Calculated properties

| formula | case | theory | remark | partial charge of the attacked indium from Bader analysis [e] | atoms-in-molecules (AIM) net charge of the leaving oxygen [e] |
|---|---|---|---|---|---|
| amorphous phase of In2O3 | reaction In-O + H2S → In-SH + H-O of one molecule with one In-O bond, isolated glass, no molecule, typical In–O bond 2.1 Å, attacked In with 5 O, leaving O bonded to 4 In, angles to the bond 99°, 106° and 126° | r²SCAN+rVV10 | a learned potential made the glass | 1.86 | -1.26 |